Simulation summary

Q: What does HSE06 give for a defect pair of a silicon-on-aluminum substitution and a zirconium-on-aluminum substitution ($\mathrm{Si_{Al}}$–$\mathrm{Zr_{Al}}$) in wurtzite AlN (charge +1, spin 1/2, about C1 symmetry, nucleus: Al with 4 N at 1.86 to 1.89 Å, 3.14 Å from the atom with the most spin) (remark: the isotropic part lacks core polarization)?
A: The ²⁷Al Fermi contact coupling A$_{iso}$ is 15.3 MHz and the ²⁷Al dipolar hyperfine coupling b (A$_{∥}$ = a$_{iso}$ + 2b) is 1.53 MHz.

Q: What does RPBE//rev-vdW-DF2 give for the reaction Rh(EtCp)(CO)2* → Rh(CO)2* + (EtCp)* on Rh(111) precovered with 10.2 H per nm² (1.57 nm² cell) (remark: DFT didn't follow the whole path)?
A: The intrinsic activation energy of the surface step, from the adsorbed reactant is 1.08 eV, the apparent activation barrier, referenced to the gas-phase reactant is -0.01 eV and the ΔΔE_TS (covered − clean, each vs. gas phase) is 0.47 eV.

Task: estimate the r²SCAN result for the tetragonal (P42/nmc) phase of ZrO$_{2}$ with cation-site Sc on 6.25% of cation sites and anion-site H on 3.12% of anion sites (fully relaxed, single Zr$_{30}$Sc$_{2}$O$_{62}$H$_{2}$ SQS) (remark: the same calculation in r2SCAN+rVV10 missed its lab check).
Answer: E − E_Pca2_1 27.5 meV per formula unit

Q: What does HSE06 give for fluorine incorporated in place of oxygen in an amorphous oxide of In, Ga and Zn in the atomic ratio 1:4:1 (on a host O site, original nearest neighbours Ga (1.82 Å), Ga (1.83 Å) and Zn (2.02 Å)) (remark: a learned potential made the glass; not checked against measurements; one site in one model; it settled at another place or with other bonds; includes a lasting rearrangement of the glass)?
A: The Fermi level, counted upwards from the conduction band minimum, at which the ion takes two electrons and parts into a neutral O vacancy and a distant ion (charge +1) is 0.24 eV.

Task: estimate the RPBE result for Mg-for-W substitution at the (211) twin boundary in C11b WSi$_{2}$ (one impurity atom per 0.85 nm²) (remark: not checked against measurements).
Answer: Rice-Wang ΔW$_{sep}$ per solute, most favorable free-surface site on either side of the fracture (< 0 embrittling) -1.88 eV

Q: What does binary-encounter-Bethe (BEB) theory on G0W0 levels//ωB97X-D3(BJ) give for gaseous GeCl3(NHtBu) (name: (tert-butylamino)trichlorogermane) (remark: not checked against measurements)?
A: The total EI cross section (10 eV) is 0.0267 Å², the total EI cross section (12 eV) is 0.334 Å², the total EI cross section (15 eV) is 3.12 Å², the total EI cross section (20 eV) is 9.44 Å², the total EI cross section (30 eV) is 18.3 Å² and the total EI cross section (50 eV) is 25.5 Å².

Q: What does GGA-PBEsol give for diffusion of the N vacancy along the Σ5 (310)[001] symmetric tilt grain boundary in rock-salt ZrN (remark: not checked against measurements)?
A: The segregation energy of the defect from the ZrN lattice interior (negative = trapped at the boundary) is -0.45 eV.

Q: What does r²SCAN give for an ordered alloy with Cr on 1 of 8 Ti sites in TiN (space group Fm-3m) (neutral Ti7CrN8 cell of symmetry Fm-3m, in tension along [100], other stresses relaxed) (remark: the structure may change to another form before the highest stress; the magnetic moment jumps along the path)?
A: The relative change in volume ΔV/V$_{0}$ under 7.5% tensile strain is 4.9 %, the relative change in volume ΔV/V$_{0}$ under 10% tensile strain is 6.5 %, the relative change in volume ΔV/V$_{0}$ under 12.5% tensile strain is 8.2 %, the relative change in volume ΔV/V$_{0}$ under 15% tensile strain is 9.9 %, the relative change in volume ΔV/V$_{0}$ under 17.5% tensile strain is 11.7 % and the relative change in volume ΔV/V$_{0}$ under 20% tensile strain is 13.5 %.

Q: What does r²SCAN-D4//ωB97X-D3(BJ) give for the gas-phase dissociative ionization e⁻ + Mo(NMe2)2 → Mo(NMe2) + NMe2⁺ (rearranged) + 2 e⁻ (remark: not checked against measurements)?
A: The thermochemical threshold E$_{th}$(0 K) is 9.01 eV.

Q: What does B3LYP-D4/C-PCM give for the third TS in breaking the Si-Ge bond of the SiGe model cluster Si(GeH$_{3}$)(OH)$_{2}$-GeH$_{3}$ with F⁻ ions in water (6 further explicit waters, etchant at 1 mol/L, associative path; at this point: H transfer)?
A: The Si–Ge(leaving group) distance is 4.151 Å and the imaginary frequency magnitude is 1213 cm⁻¹.

Task: estimate the HSE06 ΔSCF on r²SCAN+rVV10 geometries result for a Cl atom (bonded to 2 Y of the surface) of reacted SiMe3Cl (split into C3H9Si (on O) and Cl (on Y)) on fluorinated bixbyite Y2O3(111), with 3.1 bridging F per nm² (coverage 0.52 per nm²) (remark: its lab check passed, but had no case like this; other products may be lower).
Answer: Cl 2p3/2 core ionization energy (relative to the vacuum level of the surface with no adsorbate, calibrated using one experimental peak) 202.91 eV

Q: What does PBEsol ΔSCF on r²SCAN+rVV10 geometries give for a C atom (in a molecule with no bond to the surface; bonded to 3 C and Pt) of intact adsorbed Pt(MeCp)Me3 on amorphous Al$_{2}$O$_{3}$ bearing 7.2 OH groups per square nanometer (surface concentration Γ = 0.90 nm⁻²) (remark: not checked against measurements; one small patch, and a learned potential made the glass; the surface is metastable, as it has a lower form)?
A: The core-level C 1s binding-energy shift (relative to C bonded to 3 C and Pt in gaseous Pt(MeCp)Me3) is -0.81 eV.

Task: estimate the harmonic transition-state theory on RPBE//rev-vdW-DF2 result for cyclo[CH$_{2}$CHCHCHCHCH]* → C$_{6}$H$_{6}$* + H* on Ir(100).
Answer: log₁₀ of the forward rate constant k$_{f}$ (s⁻¹) at 200 °C 7.2, log₁₀ of the forward rate constant k$_{f}$ (s⁻¹) at 300 °C 8.3, log₁₀ of the forward rate constant k$_{f}$ (s⁻¹) at 400 °C 9.0 and base-10 logarithm of the per-site reverse rate constant in s⁻¹ at 300 °C and unit coverages 1.8

Q: What does PBEsol + non-self-consistent spin-orbit coupling on rescaled r²SCAN geometries give for a free-standing 1.03 nm thick (0001) film of Pd2Al3 (space group P-3m1) (10 atomic layers, both faces Al-terminated and cut 1.02 Å above the next Pd layer, 300 K, current along [1-100]) (remark: not checked against measurements)?
A: The width-normalized ballistic conductance is 7.03 G₀/nm, the specific ballistic conductance G$_{b}$/A is 0.529 ×10¹⁵ S/m², the Sharvin conductance per unit area relative to the bulk value is 0.934 and the σ/σ$_{bulk}$ (same constant τ) is 0.985.

Q: What does B3LYP-D4/C-PCM give for the GeH$_{2}$(OH)-SnH$_{3}$ cluster model of GeSn at the second transition state of Ge–Sn cleavage by F⁻(aq) (3 further explicit waters, etchant at 1 mol/L, direct path with no adduct; at this point: H transfer)?
A: The Ge–Sn(leaving group) distance is 4.478 Å and the imaginary frequency magnitude is 1152 cm⁻¹.

Task: estimate the harmonic transition-state theory on RPBE//rev-vdW-DF2 result for the surface reaction H$_{2}$O(ads) + I(ads) → HI(ads) + OH(ads) on Si-terminated HfSi(210) (lattice parameters b < c < a) (remark: a lower minimum lies just before the saddle).
Answer: log10 of the forward rate constant in site⁻¹ s⁻¹ at 200 °C and unit coverages 2.7, log10 of the forward rate constant in site⁻¹ s⁻¹ at 300 °C and unit coverages 4.4 and log10 of the forward rate constant in site⁻¹ s⁻¹ at 400 °C and unit coverages 5.7

Task: estimate the r²SCAN result for the antipolar Pbca phase of HfO$_{2}$ with La substituted on 6.25% of the cation sites and 1.56% of the O sites vacant for charge compensation (on a (111) polar-phase template at -2% epitaxial strain, in its own energetically favored orientation, one Hf$_{30}$La$_{2}$O$_{63}$ quasirandom configuration) (remark: not checked against measurements).
Answer: shortest lattice parameter of the pseudocubic cell 4.997 Å, intermediate edge length of the pseudocubic cell 5.067 Å and length of the longest pseudocubic cell edge 5.228 Å

Q: What does harmonic transition-state theory on optB88-vdW//rev-vdW-DF2 give for MoO$_{2}$F$_{2}$* dissociation to MoO$_{2}$F* + F* on B/Mo(110) with 23.2 B atoms/nm² (slab cell with a surface area of 1.12 nm²) (remark: the same calculation in rev-vdW-DF2 missed its lab check on clean surfaces' barriers; the barrier may be far too high, as the path may not begin at the reactant's lowest pose; the barrier may be far too high, as the top wasn't joined to the reactant; no saddle, as the path falls straight to the products; may be too fast, as any rise to the separated fragments isn't counted)?
A: The reactive sticking coefficient at 300 °C (log10) is 0.0.

Q: What does r²SCAN give for an O atom (bonded to 3 Ga; 2.85 Å from the defect) at interstitial H (charge -1; as a hydroxyl; nearest metals Ga at 2.2 Å, Ga at 2.4 Å, In at 2.7 Å, In at 3.0 Å and Ga at 3.2 Å) in amorphous InGaO_x (In/Ga = 1/5) (remark: not checked against measurements; a learned potential made the glass; metals trap two of the electrons, and in HSE06 such forms are almost never as stable as charge +1; includes a lasting rearrangement of the glass; without the cell's charged background, about 0.2 eV higher per unit of positive charge; with the core hole its sign may differ)?
A: The O 1s binding energy shift in the initial-state approximation, relative to the O mean in the pristine film is 0.06 eV and the O 1s binding energy shift in the initial-state approximation, relative to the same atom without the defect is 0.10 eV.

Q: What does r²SCAN+rVV10 give for the short-circuited Cu/PbZr$_{0.5}$Ti$_{0.5}$O$_{3}$/Cu heterostructure (tetragonal P4mm film, all layers (001)-oriented) (16 cation planes thick, ending in (Zr,Ti)O2 below and PbO above, ordered alloy, fcc Cu strained to fit the film, single domain, polarized away from the top interface, planes counted from the interface that the polarization points away from) (remark: not checked against measurements; an interface reacted)?
A: The DOS at the Fermi level in cation layer 13 is 0.00020 per eV per cation, the DOS at the Fermi level in cation layer 14 is 0.0065 per eV per cation, the DOS at the Fermi level in cation layer 15 is 0.011 per eV per cation and the DOS at the Fermi level in cation layer 16 is 0.20 per eV per cation.

Q: What does DD-r²SCAN give for a defect pair of a substitutional nitrogen dopant and a substitutional tin dopant ($\mathrm{N_{Si}}$–$\mathrm{Sn_{Si}}$) in c-Si (spin state with total moment 0 μB for defect charge +1 and 1 μB for defect charge 0)?
A: The trap level E$_{t}$ − E$_{v}$ (1+/0) is 0.63 eV and the donor ionization energy (1+/0) is 0.52 eV.

Task: estimate the r²SCAN result for a Ga atom (bonded to 4 O; 3.84 Å from the defect) at an O vacancy holding one H (charge -1; as H on metal; the missing O was bonded to 1 Ga and 2 Zn; nearest metals Zn at 1.5 Å, Zn at 2.1 Å, Ga at 2.7 Å, Ga at 2.9 Å and Ga at 3.4 Å) in amorphous GaZnO_x (Ga/Zn = 1/1) (remark: not checked against measurements; a learned potential made the glass; metals trap two of the electrons; without the cell's charged background, about 0.2 eV higher per unit of positive charge; with the core hole its sign may differ).
Answer: Ga 1s binding energy shift in the initial-state approximation, relative to the Ga mean in the pristine film -0.30 eV and Ga 1s binding energy shift in the initial-state approximation, relative to the same atom without the defect -0.04 eV

Q: What does r²SCAN on HSE06 geometries give for an osmium-on-magnesium substitution ($\mathrm{Os_{Mg}}$) in MgO (space group #225) (charge +1, spin 1/2, about D4h symmetry, nucleus: Os with 6 O at 2.07 to 2.14 Å, part of the defect and with the most spin)?
A: The site spin magnetisation (Voronoi-cell integration) is 0.756 electrons.

Task: estimate the HSE06 result for gold in an interstitial position ($\mathrm{Au_{i}}$) in luzonite-type Ga$_{0.75}$Al$_{0.25}$As (ordered alloy, elemental reference states for all atomic chemical potentials) (remark: a lower state may be missing; not checked against measurements).
Answer: ΔH$_{f}$ (E$_{F}$ = E$_{VBM}$ + E$_{g}$/2) 2.47 eV, stable charge state q at midgap E$_{F}$ 1 e, E$_{f}$(q = +1, E$_{F}$ = E$_{VBM}$) 1.63 eV and E$_{f}$(q = -1, E$_{F}$ = E$_{VBM}$) 4.15 eV

Task: estimate the r²SCAN+rVV10 result for an N dangling bond bonded to two Si and one Ga, close to the interface of Si$_{3}$N$_{4}$ on polar Al$_{0.25}$Ga$_{0.75}$N faces (1.4 Å into the amorphous Si3N4 from interface 1, the metal face, (0001), of Al0.25Ga0.75N against Si3N4, total charge 0, reaction: N-H + H′2 → N-H′ + HH′) (remark: one path at one site in one model; more than one step, with one saddle converged; not checked against measurements).
Answer: forward barrier height 1.64 eV and reverse barrier 1.64 eV

Task: estimate the PBEsol on r²SCAN geometries result for a tin-on-aluminum substitution ($\mathrm{Sn_{Al}}$) in OsAl (space group #221) (remark: not checked against measurements).
Answer: heat of solution of tin (references: bulk Sn and bulk Al) 1.80 eV

Q: What does r²SCAN+rVV10 give for a 180° ferroelectric domain wall lying in the (11-20) plane of wurtzite Al$_{0.667}$Lu$_{0.333}$N (armchair IDB, one random alloy configuration, 240 sites) (remark: not checked against measurements)?
A: The domain wall energy per unit area is 235 mJ/m² and the mean E$_{b}$ for domain wall motion by one step, wall kept flat is 168 mJ/m².

Task: estimate the r²SCAN on PBEsol geometries result for randomly placed Ag atoms on Ta sites in Ta (space group #229) (12.0 for every 100 atomic sites of the perfect crystal).
Answer: g(E$_{F}$), electronic density of states per atom at the Fermi level 0.93 states/(eV atom)

Task: estimate the rev-vdW-DF2 result for the band of the bend of CH bonded to two C and Hf (mixed with the Si-O stretch of OH bonded to Si; the 4th highest in wavenumber of 5 such; 5 modes per cell) at the reacting site after the step O-Hf(C5H5)2Cl* + H2O → O-Hf(C5H5)2(OH)* + HCl (earlier: HfCp2Cl2 binds at O-H and loses Cl as HCl) on hydroxylated α-cristobalite SiO$_{2}$(101) (single silanols, 4.9 OH/nm²) (1.6 nm² per periodic cell) (remark: not checked against measurements; the product may have lower forms).
Answer: out-of-plane IR intensity per cell 32 km/mol

Task: estimate the HSE06 (partly with r²SCAN force constants) + T-matrix result for a nickel-on-carbon substitution ($\mathrm{Ni_{C}}$) in 3C-SiC (zero net charge) (remark: not checked against measurements; from a small supercell, whose images affect the defect strongly).
Answer: first (lowest) phonon-scattering resonance frequency, from phase shifts, whether sharp or broad 3.2 THz

Task: estimate the RPBE ΔSCF on r²SCAN+rVV10 geometries result for a Cl atom (bonded to Ti of the surface) of reacted SiH3Cl (split into SiH3 (on Si and Ti) and Cl (on Ti)) on TiSi$_{2}$(001) (Strukturbericht C54, clean surface) (surface concentration Γ = 0.64 nm⁻²) (remark: not checked against measurements; the thin slab distorts; the surface is metastable, as it has a lower form; other products may be lower).
Answer: Cl 2p3/2 binding energy shift relative to Cl bonded to Si in gas-phase SiH$_{3}$Cl (work function of the adsorbate-free surface added) -4.52 eV

Q: What does BEEF-vdW on rev-vdW-DF2 geometries give for an ordered monolayer of the carboxylic acid C13H26O2 (R-COOH → RCOO* + ½ H2, R = dodecyl) on bare (110) surface of RuAl (packing density 3.99 molecules/nm², 1 per supercell) (remark: this kind of calculation missed its lab check; r2SCAN+rVV10's magnetism here may be an artefact; such changes were mostly too negative)?
A: The work function change upon coating is -0.95 eV.